AsGa in No. 216, As-site P at the (111) ESF, q = 0; r²SCAN (VASP); relaxation volume far from the fault: -5.0 Å³